First-principles data

crystal  space group  functional  remark  E_form [eV atom⁻¹]
Ag2CdPbS2Se2  Fmm2  r2SCAN meta-GGA  -  -0.34
TiSnTe4  P2221  DFT-LDA  doubtful: it includes the strain energy of another functional's geometry  -0.30
Nb₃Ga  #59  r2SCAN+SOC  -  -0.15
MoNiAl₂  #99  DFT-LDA  -  -0.17
Ga₂B₂N₃As  #8  r2SCAN meta-GGA  -  -0.30
In₂PBi  #122  HSE06 hybrid DFT  -  -0.16
Be₂GeTiP₄  #82  DFT (PBEsol)  -  -0.26
Zr3Zn  Pm-3n  DFT (PBEsol)  -  -0.15
ordered Cd₀.₈Mg₀.₂S  #119  DFT-LDA  -  -0.82
TiPSe  #71  r2SCAN meta-GGA  -  -1.06
MgPbS2  C2/m  PET-OMAD-S (machine-learned potential)  -  -0.97
Sn₃Si₂C₃  #42  DFT-LDA  doubtful: it includes the strain energy of another functional's geometry  0.66
BaGaSi  #187  r2SCAN+D3(BJ)  -  -0.57
Sr₄As₂HBr  #166  DFT (PBEsol)  -  -1.23
BaAu₃Ga  #107  HSE06 hybrid DFT  doubtful: it includes the strain energy of another functional's geometry  -0.55
InAl₃N₃As  #160  r2SCAN meta-GGA  -  -0.66